First-principles data

Calculations on the reaction Co(tmeda)Cl2* → Co(CH3N(CH2)CH2CH2N(CH3)CH3)Cl2* + H* on Co/Si-terminated CoSi(100) precovered with 6.4 Cl per nm² (1.56 nm² cell, tmeda: tetramethylethylenediamine) with harmonic transition-state theory on RPBE//rev-vdW-DF2 (remark: the barrier may be too low, as DFT didn't follow the whole path; any barrier to entering the layer is left out; may be too fast, as any rise to the separated fragments isn't counted) yield a log10 γ (reaction probability per gas-phase collision with the surface, no blocking by the layer, 300 °C) of -29.2.
Calculations on the reaction Ni(tmeda)Cl2* → NiCl2* + tmeda* on Ni/Si-terminated NiSi(111) precovered with 5.2 Cl per nm² (1.54 nm² cell, tmeda: tetramethylethylenediamine) with harmonic transition-state theory on rev-vdW-DF2 (remark: this method missed its lab check on clean surfaces' barriers; the layer rearranges into a higher form than its reference, and a lower one may exist; the search may have missed a lower arrangement of the layer; the path may rise further; any barrier to entering the layer is left out; only an estimate, as no saddle converged; may be too fast, as any rise to the separated fragments isn't counted) yield a log10 γ (reaction probability per gas-phase collision with the surface, no blocking by the layer, 300 °C) of 0.0.
Calculations on Cl loss from adsorbed AlCl3 to give AlCl2* and Cl* on the Al/Rh termination of RhAl(110) after preadsorption of 11.9 F atoms nm⁻² (slab cell with a surface area of 1.01 nm²) with harmonic transition-state theory on rev-vdW-DF2 (remark: this method missed its lab check on clean surfaces' barriers; the surface itself rearranges; counts from the reactant's rearranged layer; may include a further rebuilding of the surface; any barrier to entering the layer is left out; may be too fast, as any rise to the separated fragments isn't counted) yield a log10 γ (reaction probability per gas-phase collision with the surface, no blocking by the layer, 300 °C) of 0.0.
With harmonic transition-state theory on RPBE//rev-vdW-DF2, we obtain for the reaction HI* → H* + I* on Al/Co-terminated CoAl(110) precovered with 3.3 I per nm² (0.91 nm² cell) (remark: any barrier to entering the layer is left out; the saddle is mainly another motion than the bond's breaking) a log10 γ (reaction probability per gas-phase collision with the surface, no blocking by the layer, 300 °C) of -1.9.
With harmonic transition-state theory on RPBE//rev-vdW-DF2, we obtain for the C54-TiSi2(111) surface step SiCl4(a) → SiCl3(a) + Cl(a) (Si-terminated, 8.8 CH3/nm² preadsorbed) (slab cell with a surface area of 1.36 nm²) (remark: the surface itself rearranges; may include a further rebuilding of the surface; the barrier may be too low, as DFT didn't follow the whole path; may be too fast, as any rise to the separated fragments isn't counted) a log10 γ (reaction probability per gas-phase collision with the surface, no blocking by the layer, 300 °C) of -23.5.
With harmonic transition-state theory on optB88-vdW//rev-vdW-DF2, we obtain for the reaction HCOOH* → HCOO* + H* on Mo(110) precovered with 1.7 C6H6 per nm² (1.75 nm² cell) (remark: the same calculation in rev-vdW-DF2 missed its lab check on clean surfaces' barriers; any barrier to entering the layer is left out) a log10 γ (reaction probability per gas-phase collision with the surface, no blocking by the layer, 300 °C) of 0.0.
With harmonic transition-state theory on optB88-vdW//rev-vdW-DF2, we obtain for the dissociation of adsorbed SiH3Cl into adsorbed SiH3 and Cl on I-covered, Si-terminated tetragonal MoSi2(112) (5.6 I nm⁻²) (slab cell with a surface area of 1.24 nm²) (remark: the same calculation in rev-vdW-DF2 missed its lab check on clean surfaces' barriers; the barrier may be too high, as the path starts above the reactants' lowest state; the surface itself rearranges; the layer rearranges into a higher form than its reference, and a lower one may exist; the search may have missed a lower arrangement of the layer) a log10 γ (reaction probability per gas-phase collision with the surface, no blocking by the layer, 300 °C) of -14.8.
With harmonic transition-state theory on RPBE//rev-vdW-DF2, we obtain for the reaction Ir(MeCp)(cod)* → Ir(cyclo[CCH2CH2CHCHCH2CH2CH])(MeCp)* + H* on Ir(111) precovered with 5.0 O per nm² (1.61 nm² cell, cod: 1,5-cyclooctadiene) (remark: any barrier to entering the layer is left out) a log10 γ (reaction probability per gas-phase collision with the surface, no blocking by the layer, 300 °C) of -17.7.
With harmonic transition-state theory on rev-vdW-DF2, we obtain for the formation of 2 OH_ads from H2O2_ads on the Rh(111) surface initially covered with 1.9 × 10¹⁴ Cp per cm² (slab cell with a surface area of 1.57 nm²) (remark: this method missed its lab check on clean surfaces' barriers; any barrier to entering the layer is left out) a log10 γ (reaction probability per gas-phase collision with the surface, no blocking by the layer, 300 °C) of 0.0.
Calculations on the reaction Sc(Me-amd)Cp2* → Sc(cyclo[CCHCHCHCH])(Me-amd)(Cp)* + H* on Al/Sc-terminated Al3Sc(111) precovered with 2.0 (Cp) per nm² (2.03 nm² cell, Me-amd: N,N'-dimethylacetamidinate) with harmonic transition-state theory on optB88-vdW//rev-vdW-DF2 (remark: the same calculation in rev-vdW-DF2 missed its lab check on clean surfaces' barriers; any barrier to entering the layer is left out; may be too fast, as any rise to the separated fragments isn't counted) yield a log10 γ (reaction probability per gas-phase collision with the surface, no blocking by the layer, 300 °C) of -5.2.
With harmonic transition-state theory on rev-vdW-DF2, we obtain for Ru(acac)2(CO)2* → Ru(CH3C(O)CHC(CH2)O)(acac)(CO)2* + H* on B-modified Ru(10-15) (B coverage 10.6 nm⁻²) (1.69 nm² cell, acac: acetylacetonate) (remark: this method missed its lab check on clean surfaces' barriers; the search may have missed a lower arrangement of the layer; may be too fast, as any rise to the separated fragments isn't counted) a log10 of the fraction of gas-phase collisions with the surface that lead to reaction at 300 °C of 0.0.
Calculations on the reaction Nb(CH3)3Cl2* → Nb(CH2)(CH3)2Cl2* + H* on Si-terminated NbSi2(10-12) precovered with 6.5 CH3 per nm² (1.53 nm² cell) with harmonic transition-state theory on optB88-vdW//rev-vdW-DF2 (remark: the same calculation in rev-vdW-DF2 missed its lab check on clean surfaces' barriers; the barrier may be far too high, as the path may not begin at the reactant's lowest pose; the saddle has no imaginary mode on a rigid slab; the surface itself rearranges; the layer rearranges into a higher form than its reference, and a lower one may exist; may include a further rebuilding of the surface; may be too fast, as any rise to the separated fragments isn't counted) yield a log10 γ (reaction probability per gas-phase collision with the surface, no blocking by the layer, 300 °C) of -13.3.
Calculations on the reaction Al(C2H5)3* → Al(C2H5)2* + C2H5* on Al-terminated γ-TiAl(110) precovered with 2.9 CH3CH(CH3)O per nm² (slab cell with a surface area of 1.37 nm²) with harmonic transition-state theory on r2SCAN+rVV10//rev-vdW-DF2 (remark: the same calculation in rev-vdW-DF2 missed its lab check on clean surfaces' barriers; the saddle has no imaginary mode on a rigid slab; any barrier to entering the layer is left out; the slab's lower magnetic state isn't used; may be too fast, as any rise to the separated fragments isn't counted) yield a log10 γ (reaction probability per gas-phase collision with the surface, no blocking by the layer, 300 °C) of 0.0.
With harmonic transition-state theory on RPBE//rev-vdW-DF2, we obtain for TaF5* → TaF4* + F* on Al3Ta(110), Al-terminated, 5.0 C2H5 nm⁻² precoverage (slab cell with a surface area of 1.4 nm²) (remark: the layer rearranges into a higher form than its reference, and a lower one may exist; may be too fast, as any rise to the separated fragments isn't counted) a log10 γ (reaction probability per gas-phase collision with the surface, no blocking by the layer, 300 °C) of -18.5.
With harmonic transition-state theory on r2SCAN+rVV10//rev-vdW-DF2, we obtain for the reaction Al(CH3CH(CH2)CH3)3* → Al(CH3CH(CH2)CH3)2* + CH3CH(CH2)CH3* on Al-terminated RuAl(100) precovered with 1.9 tmm per nm² (1.61 nm² cell, tmm: trimethylenemethane) (remark: the same calculation in rev-vdW-DF2 missed its lab check on clean surfaces' barriers; any barrier to entering the layer is left out; may be too fast, as any rise to the separated fragments isn't counted) a log10 γ (reaction probability per gas-phase collision with the surface, no blocking by the layer, 300 °C) of -6.7.
Calculations on the reaction Cu(hfac)(cod)* → Cu(hfac)* + cod* on Al-terminated θ-CuAl2(001) precovered with 3.8 CH3 per nm² (1.83 nm² cell, cod: 1,5-cyclooctadiene, hfac: hexafluoroacetylacetonate) with harmonic transition-state theory on optB88-vdW//rev-vdW-DF2 (remark: the same calculation in rev-vdW-DF2 missed its lab check on clean surfaces' barriers; the saddle has no imaginary mode on a rigid slab; the surface itself rearranges; the search may have missed a lower arrangement of the layer; may be too fast, as any rise to the separated fragments isn't counted; further bonds break past the saddle) yield a log10 γ (reaction probability per gas-phase collision with the surface, no blocking by the layer, 300 °C) of 0.0.
Calculations on the HI(a) → H(a) + I(a) step on a tetragonal WSi2(112) slab with Si termination and a pre-existing Cl adlayer of 4.8 atoms per nm² (slab cell with a surface area of 1.24 nm²) with harmonic transition-state theory on r2SCAN+rVV10//rev-vdW-DF2 (remark: the same calculation in rev-vdW-DF2 missed its lab check on clean surfaces' barriers; any barrier to entering the layer is left out) yield a log10 γ (reaction probability per gas-phase collision with the surface, no blocking by the layer, 300 °C) of -3.8.
With harmonic transition-state theory on RPBE//rev-vdW-DF2, we obtain for the reaction AlCl3* → AlCl2* + Cl* on Al/Ni-terminated NiAl(110) precovered with 3.2 CH2CHCH2 per nm² (0.94 nm² cell) (remark: the surface itself rearranges; any barrier to entering the layer is left out; may be too fast, as any rise to the separated fragments isn't counted) a log10 γ (reaction probability per gas-phase collision with the surface, no blocking by the layer, 300 °C) of -6.9.
With harmonic transition-state theory on rev-vdW-DF2, we obtain for the reaction SiH3N(CH3)2* → N(CH3)2* + SiH3* on Si-terminated PtSi(011) (axes b < a < c) precovered with 3.8 N(CH3)2 per nm² (1.58 nm² cell) (remark: this method missed its lab check on clean surfaces' barriers; any barrier to entering the layer is left out; may be too fast, as any rise to the separated fragments isn't counted) a log10 γ (reaction probability per gas-phase collision with the surface, no blocking by the layer, 300 °C) of -7.5.
With harmonic transition-state theory on optB88-vdW//rev-vdW-DF2, we obtain for the reaction Co(tmeda)Cl2* → CoCl2* + tmeda* on Si-terminated CoSi2(111) precovered with 2.7 N(CH3)2 per nm² (1.49 nm² cell, tmeda: tetramethylethylenediamine) (remark: the same calculation in rev-vdW-DF2 missed its lab check on clean surfaces' barriers; DFT didn't follow the whole path; may be too fast, as any rise to the separated fragments isn't counted; further bonds break past the saddle) a log10 γ (reaction probability per gas-phase collision with the surface, no blocking by the layer, 300 °C) of 0.0.
Calculations on the reaction SiHCl3* → SiCl3* + H* on Si-terminated IrSi(011) (axes b < a < c) precovered with 19.1 Ir per nm² (1.57 nm² cell) with harmonic transition-state theory on rev-vdW-DF2 (remark: this method missed its lab check on clean surfaces' barriers; may be too fast, as any rise to the separated fragments isn't counted; further bonds break past the saddle) yield a log10 of the fraction of gas-phase collisions with the surface that lead to reaction at 300 °C of -0.6.
Calculations on the reaction SiH3N(CH3)2* → N(CH3)2* + SiH3* on Ru/Si-terminated CsCl-type RuSi(110) precovered with 4.1 N(CH3)2 per nm² (0.97 nm² cell) with harmonic transition-state theory on rev-vdW-DF2 (remark: this method missed its lab check on clean surfaces' barriers; the saddle has no imaginary mode on a rigid slab; the surface itself rearranges; the layer rearranges into a higher form than its reference, and a lower one may exist; may be too fast, as any rise to the separated fragments isn't counted; further bonds break past the saddle) yield a log10 γ (reaction probability per gas-phase collision with the surface, no blocking by the layer, 300 °C) of -14.4.
Calculations on the surface reaction AlCl3(ads) → AlCl2(ads) + Cl(ads) on IrAl(110) (Al/Ir termination, Al precoverage 3.9 nm⁻²) (slab cell with a surface area of 1.02 nm²) with harmonic transition-state theory on rev-vdW-DF2 (remark: this method missed its lab check on clean surfaces' barriers; may be too fast, as any rise to the separated fragments isn't counted) yield a log10 of the fraction of gas-phase collisions with the surface that lead to reaction at 300 °C of 0.0.